First-principles data

r²SCAN gives RbTaWO6 [Imma, #74] a density of 6.53 g/cm³, an energy above the convex hull of competing phases of 10 meV per atom and an atomisation energy per atom of 6.44 eV per atom.

r²SCAN gives OsZn2H6 [Fm-3m, #225] a density of 7.88 g/cm³, an energy above the convex hull of competing phases of 64 meV per atom and an atomisation energy per atom of 2.74 eV per atom.

r²SCAN predicts that NiCuSi [Pnma] has a density of 7.46 g/cm³, an atomisation energy per atom of 4.64 eV per atom and a total DOS at the Fermi energy of 0.42 per eV per atom.

r²SCAN predicts that NiCuAl3 [P3m1, #156] has a density of 4.82 g/cm³, an energy above the convex hull of competing phases of -10 meV per atom, an atomisation energy per atom of 4.32 eV per atom and a total DOS at the Fermi energy of 0.19 per eV per atom.